Simulation summary

With PBEsol, we obtain for Ag8Cu [C2/m] an atomic volume of 16.1 Å³ per atom.
Calculations on Ti3SnO8 [P2] (+1.5% uniaxial strain along [100]) with PBEsol yield a computed Eg of 2.38 eV.